{"formula": "Sc(acac) adsorbed on Al/Sc-terminated Al3Sc(111)", "case": "acac: acetylacetonate", "xc": "rev-vdW-DF2", "d_min(Sc–Al), adsorbate Sc to surface Al [Å]": 2.76, "nearest-neighbor distance from adsorbate Sc to surface Sc [Å]": 3.32, "d_min(O–Sc), adsorbate O to surface Sc [Å]": 2.27, "longest C-C bond length in the adsorbate [Å]": 1.50, "r_max(Sc–O), adsorbate-internal bonds [Å]": 2.13, "r_max(C–O), adsorbate-internal bonds [Å]": 1.32}